{"formula": "Al2O2(CN2)", "sg": "Cmc21", "xc": "r²SCAN+rVV10", "ΔHf [eV/atom]": -1.81}
{"formula": "Ni2Cd3Ge", "sg": "No. 227", "xc": "r2SCAN meta-GGA", "ΔHf [eV/atom]": -0.12}
{"formula": "Ni3Cd2Sn", "sg": "No. 8", "xc": "r2SCAN meta-GGA", "ΔHf [eV/atom]": -0.04}
{"formula": "Be2V2O7", "sg": "C2/c", "xc": "r²SCAN+rVV10", "ΔHf [eV/atom]": -2.60}
{"formula": "Li2CaHf2N4", "sg": "No. 166", "xc": "r2SCAN meta-GGA", "ΔHf [eV/atom]": -1.56}
{"formula": "Ti2Ga2O", "sg": "No. 194", "xc": "r2SCAN meta-GGA", "ΔHf [eV/atom]": -1.26}
{"formula": "CsTiTe2", "sg": "No. 166", "case": "spin-restricted", "xc": "r²SCAN+rVV10", "ΔHf [eV/atom]": -0.98}
{"formula": "Ba2CaO2I2", "sg": "No. 139", "xc": "r2SCAN meta-GGA", "ΔHf [eV/atom]": -2.62}
{"formula": "CuZnScO3", "sg": "No. 160", "xc": "r2SCAN meta-GGA", "ΔHf [eV/atom]": -2.27}
{"formula": "BiIrS3", "sg": "No. 62", "xc": "r²SCAN+rVV10", "ΔHf [eV/atom]": -0.49}
{"formula": "Mn3FeCo4Sb2", "sg": "No. 166", "xc": "r2SCAN meta-GGA", "ΔHf [eV/atom]": -0.09}
{"formula": "5H polytype of BaIrO3", "xc": "r2SCAN meta-GGA", "ΔHf [eV/atom]": -1.79}